Q: What does r2SCAN+rVV10 give for a surface In atom (bonded to 2 P, and to 2 O of the adsorbate; 0.2 Å below the adsorbate-free surface's top heavy atom) beside reacted O3 (split into 3 × O (on In and P)) on bare InP(110) (coverage 0.68 per nm²) (remark: other products may be lower)?
A: The shortest bond length In-P is 2.49 Å, the longest bond length In-P is 2.50 Å, the shortest bond length In-O (to the adsorbate) is 2.17 Å and the longest bond length In-O (to the adsorbate) is 2.37 Å.